Computed values

With DFT-LDA, we obtain for a 2D form of C (carbon) (-1% in-plane uniaxial strain perpendicular to the shortest lattice vector) (remark: doubtful: the k-mesh, or the interpolation on it, may be too coarse; without LO-TO splitting) a highest phonon wavenumber at q = 0 (without LO–TO splitting) of 1641 cm⁻¹.